{"compound": "Ag2CuAl", "space_group": "P3m1", "system": "+1.6% uniaxial strain along [11-20]", "method": "SCAN", "remark": "doubtful", "avg. Fermi velocity v_F [10⁵ m/s]": 9.542}
{"compound": "vacancy-ordered double perovskite Rb₂SnBr₆", "method": "DFT-LDA", "ΔH_f [eV per atom]": -1.5}
{"compound": "ordered W₀.₅Mo₀.₅", "space_group": "Pmmm", "method": "GGA-PBEsol", "lattice constant a [Å]": 3.142, "b [Å]": 4.447, "unit-cell parameter c [Å]": 8.897, "density ρ [g/cm^3]": 14.95, "mean distance to the closest neighbouring atom [Å]": 2.722, "d_min(W–first shell) [Å]": 2.722}
{"compound": "BN", "system": "nanosheet, uniaxial strain ε_xx = -1.2%, x ∥ shortest lattice vector", "method": "GGA-PBEsol", "remark": "doubtful: it includes the strain energy of another functional's geometry", "E_strain [meV/atom]": 1.672}